Q: What does rev-vdW-DF2 give for NbBr(ads) + H(ads) → Nb(ads) + HBr(ads) on Si-terminated NbSi2(10-12) (remark: this method missed its lab check; only an estimate, as no saddle converged; the top lies below the separated reactants or products)?
A: The barrier height from the separately adsorbed reactants is 2.49 eV.

Task: estimate the HSE06 (partly with r2SCAN force constants) + T-matrix and Boltzmann transport result for Fe_B in c-BN (charge state +1, free-carrier scattering neglected, defect concentration 1 × 10²⁰ cm⁻³) (remark: the same calculation in r2SCAN missed its lab check on dopants that give free carriers; the defect's scattering is probably a little low; from a small supercell, whose images affect the defect strongly).
Answer: avg. phonon-defect scattering rate (ΔIFC only, f = 3 THz) 0.071 ns⁻¹, avg. phonon-defect scattering rate (ΔIFC only, f = 4 THz) 0.24 ns⁻¹, avg. phonon-defect scattering rate (ΔIFC only, f = 6 THz) 1.4 ns⁻¹, avg. phonon-defect scattering rate (ΔIFC only, f = 8 THz) 5.4 ns⁻¹, avg. phonon-defect scattering rate (ΔIFC only, f = 12 THz) 70 ns⁻¹ and avg. phonon-defect scattering rate (ΔIFC only, f = 16 THz) 110 ns⁻¹

Task: estimate the r2SCAN + T-matrix and Boltzmann transport result for Sn_Ga in zinc-blende GaSb in No. 216 (charge state +1, free-carrier scattering neglected, defect concentration 1 × 10²⁰ cm⁻³) (remark: this method missed its lab check on dopants that give free carriers; the defect's scattering is probably a little low).
Answer: lattice thermal conductivity at 300 K with a boundary scattering length of 20 nm 4.17 W/(m·K), lattice thermal conductivity at 300 K with a boundary scattering length of 100 nm 9.31 W/(m·K) and lattice thermal conductivity at 300 K with a boundary scattering length of 1000 nm 18.9 W/(m·K)

Task: estimate the DD-RSH-CAM result for Ag_i in rhombohedral GeTe (remark: a lower state may be missing; spin-orbit coupling matters here, and is left out; less sure for a partly filled d or f shell; this method missed its lab check).
Answer: (1-/1+) charge transition level above the VBM 0.42 eV and (1-/1+) charge transition level below the CBM 0.13 eV